DD-RSH-CAM with spin-orbit coupling gives LiBTeO5 in P-1 a calculated DD-RSH-CAM minimum direct gap minus fundamental gap of 0.00 eV.